formula; symmetry; method; density [g cm⁻³]; mean NN distance [angstrom]; unit cell dimension c [angstrom]; average nearest-neighbor distance at the 3-coordinate Bi site [angstrom]
BiH3; Ama2, #40; rev-vdW-DF2; 4.848; 1.837; 5.153; 1.837